Calculated properties

Within ωB97X-D3(BJ), gas-phase Cu(Me-amd) + OH -> Cu(CH<sub>3</sub>NC(CH<sub>2</sub>)NCH<sub>3</sub>) + H<sub>2</sub>O (Me-amd: N,N'-dimethylacetamidinate) is found to have an entropy of reaction at 298 K and 1 bar of -0.1 J/(mol K) and a zero-point energy difference (products minus reactants) of -2.6 kJ/mol.
Within ωB97X-D3(BJ), Ni(NH<sub>2</sub>)Cl + NH<sub>3</sub> → Ni(NH<sub>2</sub>)<sub>2</sub> + HCl (gas-phase protonolysis) is found to have an entropy of reaction at 298 K and 1 bar of -12.4 J/(mol K) and a zero-point energy difference (products minus reactants) of -8.9 kJ/mol.